First-principles data

DFT-LDA gives a sheet of AgCrO3F (space group C2/m) (1 layer) an electron affinity of 5.53 eV.